{"formula": "shandite Sn₂Co₃S₂", "case": "(10-11) surface plane, terminated by CoSn over S", "xc": "DFT (r2SCAN)", "work function [eV]": 4.3}
{"formula": "hexagonal Zn₆ZrHf", "sg": "P-6m2", "case": "(10-11) surface plane, terminated by 2 Zn over ZrZn", "xc": "DFT (r2SCAN)", "work function [eV]": 4.3}
{"formula": "CsCl-type HgHo", "case": "(100) surface plane, terminated by Hg over Ho", "xc": "DFT (r2SCAN)", "work function [eV]": 4.3}
{"formula": "tetragonal IrNi", "sg": "I4₁/amd", "case": "(001) surface plane, terminated by IrNi over IrNi", "xc": "DFT (r2SCAN)", "work function [eV]": 5.4}
{"formula": "hexagonal V₂TaB₆", "sg": "P6/mmm", "case": "(10-10) surface plane, terminated by VB₂ over TaB₂", "xc": "DFT (r2SCAN)", "work function [eV]": 5.3}
{"formula": "hexagonal Au₅Sr", "sg": "P6/mmm", "case": "(0001) surface plane, terminated by 3 Au over SrAu₂", "xc": "DFT (r2SCAN)", "work function [eV]": 4.8}
{"formula": "rock-salt ScS", "case": "(111) surface plane, terminated by half a layer of Sc over S", "xc": "DFT (r2SCAN)", "work function [eV]": 3.2}
{"formula": "cubic GaCe₃", "sg": "Pm-3m", "case": "(111) surface plane, terminated by GaCe3 over GaCe3", "xc": "DFT (r2SCAN)", "work function [eV]": 3.1}
{"formula": "rhombohedral Cu₃Ni", "sg": "R-3m", "case": "(10-11) surface plane, terminated by half a layer of Cu over Cu and Ni", "xc": "DFT (r2SCAN)", "work function [eV]": 4.7}
{"formula": "hexagonal WZnN₂", "sg": "P6₃mc", "case": "(0001) surface plane, terminated by Zn over N", "xc": "DFT (r2SCAN)", "work function [eV]": 4.8}
{"formula": "full-Heusler TiCo₂Si", "case": "(111) surface plane, terminated by Co over Si", "xc": "DFT (r2SCAN)", "work function [eV]": 3.8}
{"formula": "L12 SnNi₃", "case": "(110) surface plane, terminated by half a layer of Ni over NiSn", "xc": "DFT (r2SCAN)", "work function [eV]": 4.2}
{"formula": "hexagonal Zn₂Sc", "sg": "P6₃/mmc", "case": "(0001) surface plane, terminated by half a layer of Sc over Zn", "xc": "DFT (r2SCAN)", "work function [eV]": 3.8}
{"formula": "hexagonal AlPtHf", "sg": "P-62c", "case": "(0001) surface plane, terminated by Pt over 3 Al", "xc": "DFT (r2SCAN)", "work function [eV]": 4.3}
{"formula": "hexagonal Ru₂B₃", "sg": "P6₃/mmc", "case": "(0001) surface plane, terminated by half a layer of B over Ru, B and B", "xc": "DFT (r2SCAN)", "work function [eV]": 5.4}
{"formula": "HfZr2N", "sg": "Cmc21", "case": "(021) surface, ending in half a plane of Zr over Hf", "xc": "DFT (r2SCAN)", "work function [eV]": 3.5}